First-principles data

[PBEsol, from the optical spectrum] CaAu2 in P6/mmm, wavelength: 633, thickness: 10: plasma energy of the free electrons = 5.96 eV
[PBE, from the optical spectrum] Heusler Cu2ZrAl in Fm-3m, wavelength: 633, thickness: 10: plasma energy of the free electrons = 5.24 eV
[r2SCAN+rVV10, from the optical spectrum] CsTh2S6 in Immm: plasma energy of the free electrons = 3.76 eV
[r2SCAN+rVV10, from the optical spectrum] Na2MgHgP in P4/nmm: plasma energy of the free electrons = 3.77 eV
[PBEsol, from the optical spectrum] dinickel phosphide in Fm-3m, wavelength: 633, thickness: 10: plasma energy of the free electrons = 6.72 eV
[PBEsol, from the optical spectrum] LiCaGa in Pnma, wavelength: 350, thickness: 10: plasma energy of the free electrons = 3.51 eV
[r2SCAN+rVV10, from the optical spectrum] NaSrSn2P2 in P4mm: plasma energy of the free electrons = 2.98 eV
[r2SCAN, from the optical spectrum] CaMg in Pm-3m: plasma energy of the free electrons = 5.96 eV
[r2SCAN, from the optical spectrum] Mg2CuZn3 in P6_3/mmc: plasma energy of the free electrons = 6.53 eV
[PBEsol, from the optical spectrum] LuZr3S6 in C2/m, wavelength: 633, thickness: 200: plasma energy of the free electrons = 3.97 eV
[r2SCAN, from the optical spectrum] ZrCuGe in Pnma: plasma energy of the free electrons = 3.14 eV
[PBEsol, from the optical spectrum] Heusler DyPd2In, wavelength: 633, thickness: 10: plasma energy of the free electrons = 5.79 eV